Calculated properties

La8Ru3Pt2 (space group P-1), neutral Pt-on-Ru antisite (6-fold site), 26-atom cell, from the pure elements by optB88-vdW (remark: doubtful: it includes the strain energy of another functional's geometry) -> energy of formation -1.81 eV
La2Cu3MnGe4 (space group P-4m2) by DFT-HSE06 -> density of states N(E) averaged over approximately EF ± 0.4 eV 0.223 states/eV per atom, DOS spin polarization near EF 19.03 %, max. atomic spin moment ms 4.210 μ_B
Cu3VS4 (space group I-42m) by DFT-PBEsol -> unit-cell parameter a 5.196 Å, lattice parameter c 10.24 Å
full-Heusler Rh2NiSn, substitutional Cu on the Ni site (CuNi), substituted fraction x = 1/8 by DFT-r2SCAN (remark: doubtful: the cells may be in different spin or electronic states, so their differences needn't come from the stated change) -> ΔE_sub -0.69 eV
Mg5Rh2Pt (space group Pbam), substitutional Co on the Pt site (CoPt), substituted fraction x = 1/4 by vdW-DF-cx (remark: doubtful: it includes the strain energy of another functional's geometry) -> ΔE_sub 2.31 eV
TaW3N4 (space group P-6m2), (11-20)-oriented surface, film thickness 7.2 Å by DFT-HSE06 -> E_vac − EF 4.70 eV
Cd4HgS3Te2 (space group Cm), substitutional Sb on the Te site (SbTe) (site 1 of 2), substituted fraction x = 1/6 by DFT-HSE06 (remark: doubtful: it includes the strain energy of another functional's geometry) -> ΔE_sub 1.72 eV
Y2Co2Ga (space group P4/mbm), neutral vacancy on the Y sublattice (VY), 30-atom supercell by DFT-r2SCAN -> density of states N(E) averaged over approximately EF ± 0.4 eV 0.730 states/eV per atom, DOS spin polarization near EF -27.91 %, M_tot per cell 13.98 μ_B, max. atomic spin moment ms 1.737 μ_B